First-principles data

We ran PBEsol on cubic K₃SbTe₄ in I4̄3m, No. 217 and found that its Hill shear modulus is 3.96 GPa, its Hill Young's modulus E_H is 10.80 GPa, its single-crystal elastic constant C11 is 24.52 GPa, its single-crystal elastic constant C12 is 7.36 GPa and its single-crystal elastic constant C44 is 2.22 GPa.
When tetragonal Al₂GaMn in I4/mmm, No. 139 is calculated with HSE06 (remark: doubtful), the Hill shear modulus is 48.82 GPa, the Hill Young's modulus E_H is 118.8 GPa, the single-crystal elastic constant C11 is 138.6 GPa, the single-crystal elastic constant C12 is 49.00 GPa, the single-crystal elastic constant C13 is 24.66 GPa and the single-crystal elastic constant C33 is 154.9 GPa.
We ran PET-MAD-S 1.6 (machine-learned potential) on trigonal Al₄Ga₂P₃As₃ in P3m1, No. 156 and found that its Hill shear modulus is 44.21 GPa, its Hill Young's modulus E_H is 110.5 GPa, its single-crystal elastic constant C11 is 138.4 GPa, its single-crystal elastic constant C12 is 48.77 GPa, its single-crystal elastic constant C13 is 31.64 GPa and its single-crystal elastic constant C33 is 163.1 GPa.
When TaZrC in P31m is calculated with SevenNet-0 (machine-learned potential), the Hill shear modulus is 52.14 GPa, the Hill Young's modulus E_H is 144.6 GPa, the single-crystal elastic constant C11 is 278.2 GPa, the single-crystal elastic constant C12 is 178.0 GPa, the single-crystal elastic constant C13 is 184.6 GPa and the single-crystal elastic constant C33 is 267.6 GPa.
When tetragonal NbTi₃N₄ in I4/mmm, No. 139 is calculated with PET-OMAD-S (machine-learned potential), the Hill shear modulus is 152.8 GPa, the Hill Young's modulus E_H is 386.4 GPa, the single-crystal elastic constant C11 is 591.5 GPa, the single-crystal elastic constant C12 is 116.3 GPa, the single-crystal elastic constant C13 is 112.9 GPa and the single-crystal elastic constant C33 is 591.9 GPa.
We ran SevenNet-l3i5 (machine-learned potential) on trigonal PdV₂BaO₈ in P3̄, No. 147 and found that its Hill shear modulus is 22.99 GPa, its Hill Young's modulus E_H is 54.72 GPa, its single-crystal elastic constant C11 is 52.74 GPa, its single-crystal elastic constant C12 is 4.86 GPa, its single-crystal elastic constant C13 is 23.54 GPa and its single-crystal elastic constant C33 is 66.70 GPa.
We ran MACE-MPA-0+D3(BJ) (machine-learned potential) on AcZn2VN4 in I-42m and found that its Hill shear modulus is 55.71 GPa, its Hill Young's modulus E_H is 147.7 GPa, its single-crystal elastic constant C11 is 251.5 GPa, its single-crystal elastic constant C12 is 129.4 GPa, its single-crystal elastic constant C13 is 103.4 GPa and its single-crystal elastic constant C33 is 153.7 GPa.
We ran PET-OMat-S (machine-learned potential) on rhombohedral SrAg₄P₂ in R3̄m, No. 166 and found that its Hill shear modulus is 21.73 GPa, its Hill Young's modulus E_H is 58.77 GPa, its single-crystal elastic constant C11 is 117.2 GPa, its single-crystal elastic constant C12 is 63.61 GPa, its single-crystal elastic constant C13 is 37.20 GPa and its single-crystal elastic constant C33 is 96.81 GPa.
We ran PET-OMAD-S (machine-learned potential) on ScInN2 in P4/nmm and found that its Hill shear modulus is 112.5 GPa, its Hill Young's modulus E_H is 280.0 GPa, its single-crystal elastic constant C11 is 354.9 GPa, its single-crystal elastic constant C12 is 72.67 GPa, its single-crystal elastic constant C13 is 125.8 GPa and its single-crystal elastic constant C33 is 289.7 GPa.
We ran PET-MAD-S 1.6+D3(BJ) (machine-learned potential) on triclinic Al₂ZnSeTe₃ in P1, No. 1 and found that its Hill shear modulus is 23.83 GPa, its Hill Young's modulus E_H is 58.95 GPa, its Poisson's ratio (Voigt–Reuss–Hill average) is 0.237, its longitudinal wave velocity of the polycrystalline aggregate is 3.786 km s⁻¹, its v_t (polycrystal) is 2.223 km s⁻¹ and its Debye temperature from elastic wave velocities is 239.9 K.
We ran SevenNet-0 (machine-learned potential) on rhombohedral Mg₂YSbO₆ in R3, No. 146 and found that its Hill shear modulus is 71.29 GPa, its Hill Young's modulus E_H is 183.2 GPa, its single-crystal elastic constant C11 is 244.0 GPa, its single-crystal elastic constant C12 is 106.5 GPa, its single-crystal elastic constant C13 is 89.91 GPa and its single-crystal elastic constant C33 is 219.0 GPa.
We ran MACE-MPA-0 (machine-learned potential) on trigonal InLuY₂Mg₂ in P3̄m1, No. 164 and found that its Hill shear modulus is 27.55 GPa, its Hill Young's modulus E_H is 69.94 GPa, its single-crystal elastic constant C11 is 99.14 GPa, its single-crystal elastic constant C12 is 30.55 GPa, its single-crystal elastic constant C13 is 21.29 GPa and its single-crystal elastic constant C33 is 110.7 GPa.
When BeCd3Te3S in Cm is calculated with PET-MAD-S 1.6 (machine-learned potential), the Hill shear modulus is 19.50 GPa, the Hill Young's modulus E_H is 51.39 GPa, the Poisson's ratio (Voigt–Reuss–Hill average) is 0.318, the longitudinal wave velocity of the polycrystalline aggregate is 3.651 km s⁻¹, the v_t (polycrystal) is 1.886 km s⁻¹ and the Debye temperature from elastic wave velocities is 205.0 K.
We ran LDA on tetragonal ZnHgCd₂Te₄ in P4̄m2, No. 115 and found that its Hill shear modulus is 16.80 GPa, its Hill Young's modulus E_H is 45.25 GPa, its single-crystal elastic constant C11 is 75.96 GPa, its single-crystal elastic constant C12 is 29.16 GPa and its single-crystal elastic constant C13 is 42.44 GPa.
When rhombohedral In₇P₄As₂Sb in R3m, No. 160 is calculated with PET-OMat-S (machine-learned potential), the Hill shear modulus is 26.58 GPa, the Hill Young's modulus E_H is 67.76 GPa, the single-crystal elastic constant C11 is 88.90 GPa, the single-crystal elastic constant C12 is 31.83 GPa, the single-crystal elastic constant C13 is 27.45 GPa and the single-crystal elastic constant C33 is 99.45 GPa.
When monoclinic Cu₂MgSiS₂Te₂ in C2, No. 5 is calculated with PBEsol, the Hill shear modulus is 24.10 GPa, the Hill Young's modulus E_H is 64.52 GPa, the frequency of the highest optical mode at Γ in the computed cell is 460.0 cm-1, the Poisson's ratio (Voigt–Reuss–Hill average) is 0.339, the longitudinal wave velocity of the polycrystalline aggregate is 4.613 km s⁻¹ and the v_t (polycrystal) is 2.279 km s⁻¹.
When triclinic Zn₃AgCu₂Pd₆ in P1̄, No. 2 is calculated with PET-MAD-S 1.6 (machine-learned potential), the Hill shear modulus is 45.24 GPa, the Hill Young's modulus E_H is 122.2 GPa, the frequency of the highest optical mode at Γ in the computed cell is 237.8 cm-1, the enthalpy of mixing ΔH_mix from the C2/m end members Pd₂CuZn and Pd₂AgZn is 6.346 meV/atom, the Poisson's ratio (Voigt–Reuss–Hill average) is 0.351 and the longitudinal wave velocity of the polycrystalline aggregate is 4.347 km s⁻¹.
We ran r2SCAN on orthorhombic Al₂Ga₃InAs₆ in Pmm2, No. 25 and found that its Hill shear modulus is 42.58 GPa, its Hill Young's modulus E_H is 106.4 GPa, its Poisson's ratio (Voigt–Reuss–Hill average) is 0.249, its empirically estimated Vickers hardness is 6.430 GPa and its longitudinal wave velocity of the polycrystalline aggregate is 5.136 km s⁻¹.
When Ba2Cd2Au4ZnHg in C222 is calculated with PET-MAD-S 1.6 (machine-learned potential), the Hill shear modulus is 16.15 GPa, the Hill Young's modulus E_H is 44.36 GPa, the Poisson's ratio (Voigt–Reuss–Hill average) is 0.373, the longitudinal wave velocity of the polycrystalline aggregate is 2.791 km s⁻¹, the v_t (polycrystal) is 1.256 km s⁻¹ and the Debye temperature from elastic wave velocities is 143.9 K.
When tetragonal MgBa₃N₂O in P4/mmm, No. 123 is calculated with PBEsol, the Hill shear modulus is 25.93 GPa, the Hill Young's modulus E_H is 67.99 GPa, the single-crystal elastic constant C11 is 91.38 GPa, the single-crystal elastic constant C12 is 31.07 GPa, the single-crystal elastic constant C13 is 46.58 GPa and the single-crystal elastic constant C33 is 118.7 GPa.
We ran PBEsol on trigonal MgZn₂BaSi₂O₈ in P3̄, No. 147 and found that its Hill shear modulus is 64.29 GPa, its Hill Young's modulus E_H is 164.1 GPa, its single-crystal elastic constant C11 is 241.2 GPa, its single-crystal elastic constant C12 is 102.7 GPa and its single-crystal elastic constant C13 is 64.00 GPa.
We ran GFN1-xTB (tight binding) on PdCu7 in Fm-3m and found that its Hill shear modulus is 22.66 GPa, its Hill Young's modulus E_H is 62.34 GPa, its single-crystal elastic constant C11 is 103.2 GPa, its single-crystal elastic constant C12 is 73.41 GPa, its single-crystal elastic constant C44 is 30.04 GPa and its Poisson's ratio (Voigt–Reuss–Hill average) is 0.375.
When Au2AgZn in Pm is calculated with PET-OMAD-S (machine-learned potential), the Hill shear modulus is 24.52 GPa, the Hill Young's modulus E_H is 69.37 GPa, the Poisson's ratio (Voigt–Reuss–Hill average) is 0.415, the longitudinal wave velocity of the polycrystalline aggregate is 3.393 km s⁻¹, the v_t (polycrystal) is 1.296 km s⁻¹ and the Debye temperature from elastic wave velocities is 173.2 K.
We ran PBEsol on antifluorite Na2S in Fm-3m and found that its Hill shear modulus is 19.01 GPa, its Hill Young's modulus E_H is 47.63 GPa, its single-crystal elastic constant C11 is 59.88 GPa, its single-crystal elastic constant C12 is 18.28 GPa, its single-crystal elastic constant C44 is 17.90 GPa and its Poisson's ratio (Voigt–Reuss–Hill average) is 0.253. Experimentally, it has a C11 of 81.4 GPa (antifluorite), a C12 of 33.4 GPa (antifluorite) and a C44 of 21.3 GPa (antifluorite).